Within rev-vdW-DF2, the reaction Rh(cyclo[CH2CH2CHCHCH2CHCHCH])(Cp)* → Rh(Cp)* + cyclo[CH2CH2CHCHCH2CHCHCH]* on Rh(211) (remark: this method puts whole depositions too far uphill) is found to have a ΔE_rxn (species adsorbed separately) of -0.74 eV. Within transition-state theory on r2SCAN+rVV10, the reaction SiH2Cl* + H* → SiH2* + HCl(g) (elimination from an adsorbed fragment; the group's Cl leaves with the other site's H, and its Si atom bonds to that site) at neighbouring atoms of two dimers in one row (Ge-SiH2Cl and Ge-H) on otherwise hydrogen-terminated Si(001) 2x1 surface (surface supercell of 2.36 nm²) (remark: not checked against measurements) is found to have a lg(k/s⁻¹), path start → TS, at 400 °C of -6.4, a lg(k/s⁻¹), path start → TS, at 600 °C of -1.9, a lg(k/s⁻¹), path start → TS, at 800 °C of 1.0 and a lg(k/s⁻¹), path start → TS, at 1000 °C of 2.9. Within r2SCAN+rVV10, the reaction Ta-O + NH3 → Ta-NH2 + H-O of one molecule with one Ta-O bond in a-Ta2O5 (attack on Ta bonded to 6 O, cleaving one typical 2.07 Å bond to O that links 3 Ta, at 106° and 106° to that bond) (remark: this method missed its lab check on reaction energies; a learned potential made the glass; other bonds change too; the search is unsure in glasses with a metal; the attacked bond doesn't fully break) is found to have a product-state energy with the free molecule plus empty glass as the zero of energy (negative = more stable) of 1.46 eV. Within r2SCAN+rVV10, the reaction Mo(NtBu)2(NMe2)2 → Mo(NtBu)2(NMe2)* + NMe2* (Mo(NtBu)2(NMe2)2 = bis(tert-butylimido)bis(dimethylamido)molybdenum) at a full inhibitor layer of 3-hexyne (bound by hexyne → C6H9* + ½ H2; 3.3 per nm²) on clean Mo(110) (supercell area of 1.54 nm²) (remark: not checked against measurements; from a constrained structure, not a true saddle) is found to have a ΔETS (vs. separated reactants) of 3.19 eV, an ETS − EIS, with the adsorbed state as initial state (IS) of 3.99 eV and an increase in TS energy caused by the inhibitor, relative to the uninhibited surface, each at its best site of 7.84 eV. Within ωB97M-V/SMD//B3LYP-D4, the aqueous cleavage of the Ge-H bond of Ge(GeH3)2F-H (a cluster model of germanium) by F⁻ (3 further explicit waters, etchant at 1 mol/L, associative path) (remark: this method missed its lab check; no saddle was found, so a constrained structure stands in for it) is found to have an electronic energy of TS1 (Ge–F bond formation) relative to the isolated reactants of -29.4 kJ mol⁻¹. Within r2SCAN+rVV10, MoCl5 adsorbed on a full inhibitor layer of aniline (bound by aniline → C6H6N* + ½ H2; 4.5 per nm²), less one molecule per cell, on clean TiN (100) facet (supercell area of 1.78 nm²) (remark: the adsorbed precursor is ionized, so this holds only at about one per cell) is found to have a minimum interatomic distance between Cl of the adsorbed molecule and H of the inhibitor layer of 2.71 angstrom, a z(Mo, precursor) − z(top heavy atom, undisturbed layer) of 1.1 angstrom and an adsorbate net charge from Bader analysis of -0.81 e. Within r²SCAN, an In atom (bonded to 4 O and 1 H; to 5 O without the defect; 2.09 Å from the defect) at an O vacancy holding one H (charge -1; as H on metal; the missing O was bonded to 1 In and 2 Zn; nearest metals In at 1.7 Å, Zn at 1.8 Å, Zn at 1.9 Å, Zn at 2.5 Å and Zn at 3.2 Å) in amorphous InGaZnO4 with a low mass density of 5.24 g cm⁻³ (remark: not checked against measurements; a learned potential made the glass; metals trap two of the electrons, and in HSE06 such forms are almost never as stable as charge +1; without the cell's charged background, about 0.2 eV higher per unit of positive charge; with the core hole its sign may differ) is found to have an initial-state In 1s binding energy relative to the average for indium in the defect-free film of 0.29 eV and an initial-state chemical shift of the In 1s XPS binding energy from the same atom's defect-free value of 0.22 eV. a freestanding polar orthorhombic (Pmn2_1) HfO2 (101) slab with 6 cation layers (indexed on a 3.4 × 5.1 × 3.8 Å cell, with 1 × (OH⁻ added on the positive face and H⁺ added on the negative face) per 26 Å² cell, faces named by its polarization as cut) was studied in PBEsol on r2SCAN+rVV10 geometries (remark: not checked against measurements; the film left that phase as it relaxed, and what it became depends on the search; sensitive to the arrangement of H), where its electron potential energy in vacuum outside the positive polar surface minus that outside the negative one equals 0.41 eV. SiHBr2 adsorbed on Si-terminated NbSi2(10-12) was studied in rev-vdW-DF2 (remark: some starts fell apart, so it may be short-lived), where its d_min(Si–Nb), adsorbate Si to surface Nb equals 2.63 angstrom, its d_min(Si_ads-Si_surf) equals 2.72 angstrom, its d_min(H–Nb), adsorbate H to surface Nb equals 1.95 angstrom, its longest Br-Si bond length in the adsorbate equals 2.33 angstrom and its d(Si–H) in the adsorbate equals 1.63 angstrom. Within r2SCAN+rVV10//rev-vdW-DF2, CH3Br adsorbed on Al-terminated γ-TiAl(110) (remark: the same calculation in rev-vdW-DF2 missed its lab check; the slab's lower magnetic state isn't used) is found to have a ΔE_ads (negative for stable adsorption) of -0.39 eV and a formation energy taking CH4(g), HBr(g) and H2(g) as reference states of 0.45 eV. vanadium on Mo's site beside a vacancy of Se in free-standing monolayer 2H-MoSe2 was studied in HSE06 (remark: a hybrid suits the metal reservoir poorly; not checked against measurements), where its formation energy when neutral (from bcc V, bcc Mo and solid Se) equals 2.70 eV. Within r2SCAN+rVV10, an unsupported 6-cation-layer (100) slab cleaved from ferroelectric o-ZrO2 (Pca21) (polar axis c, 1×2 cell, bare, doped with 1 Ti for Zr per 51 Å² cell, dopants in the second cation layer) (remark: not checked against measurements; the doped film is only metastable; the k-mesh can miss a band edge) is found to have an ionization energy of the surface near the dopants of 7.56 eV, a VBM depth below the far-side vacuum level of 7.58 eV, an electron affinity of the surface near the dopants of 4.12 eV, a surface electron affinity on the side of the slab furthest from the dopant atoms of 4.14 eV and a computed energy gap (counting any surface states) of 3.44 eV. orthorhombic La-Pd-Sn compound LaPdSn in Pnma (at the r2SCAN equilibrium geometry, lattice constants ordered b < a < c) was studied in PBEsol + Boltzmann transport with a constant mean free path (remark: the same calculation in r2SCAN missed its lab check), where its ordinary Hall coefficient for B ∥ a and ωcτ ≪ 1 at 295 K (RH < 0 for electrons) equals 4.33 ×10⁻¹⁰ m³/C, its normal Hall coefficient at 295 K (low field along b, negative for n-type conduction) equals -3.47 ×10⁻¹⁰ m³/C, its initial slope dρ_H/dB of the ordinary Hall resistivity at 295 K for B ∥ c (negative if electron-like) equals 3.07 ×10⁻¹⁰ m³/C and its ordinary Hall coefficient R0 in the weak-field limit at 295 K, averaged over directions (negative for electron-like carriers) equals 1.31 ×10⁻¹⁰ m³/C. Within r2SCAN on r2SCAN+rVV10 geometries, a C atom (bonded to 2 H and 2 C; C-C 1.52 Å) of gaseous butylamine (BuNH2) (molecule in vacuo) is found to have a Bader atomic charge q(C) in the electronic ground state of 0.08 e and a Bader charge of C with the core hole (hole charge included) of -1.07 e. Within r²SCAN, Nb on Si's site in diamond cubic Si in Fd-3m (net spin 1 μB at charge 0 and 2 μB at charge -1) (remark: such values missed their lab check) is found to have a relaxation energy in charge state 0, from the equilibrium geometry of charge state -1 of 0.03 eV, a dimensionless Huang–Rhys coupling constant S for the defect relaxing in charge state 0 from its charge -1 geometry of 1.1, an effective phonon frequency ħΩ for charge state 0 in the 0/-1 configuration coordinate diagram of 26 meV, a relaxation energy in charge state -1, from the equilibrium geometry of charge state 0 of 0.03 eV, a dimensionless Huang–Rhys coupling constant S for the defect relaxing in charge state -1 from its charge 0 geometry of 1.1 and an effective phonon frequency ħΩ for charge state -1 in the 0/-1 configuration coordinate diagram of 26 meV. Within r2SCAN+rVV10, wurtzite AlN with 33.3% Yb on the cation sublattice (cell and ions relaxed to zero stress, single Al32Yb16N48 SQS cell) is found to have a piezoelectrically stiffened longitudinal sound velocity along the c axis of 6.67 km s⁻¹.